DFT results

| compound | symmetry | case | theory | remark | magnetic moment per atom [μB per atom] |
|---|---|---|---|---|---|
| Fe2CoNi | P4/mmm | +1% (001) biaxial strain, out-of-plane dimension fixed | LDA | doubtful | 1.2 |
| Gd2EuO3 | Imm2 | +4.5% uniaxial deformation along [100] | HSE03 | - | 0.0 |
| Co11CuO16 | P2/m | - | PBE+U | - | 0.1 |
| HfTi2VO8 | Pmmm | -1% uniaxial deformation along [001] | PBE | - | 0.1 |
| CaMnSi | P4/nmm | -0.75% uniaxial strain along [001] | LDA | - | 0.6 |
| RbCuScN2 | P-4m2 | +2% uniaxial deformation along [100] | PBEsol | - | 0.0 |
| LaNdBi2 | R-3m | - | PBE | - | 0.8 |
| Hf2TiVO8 | Cm | +1% biaxial strain in the (100) plane | PBEsol | - | 0.1 |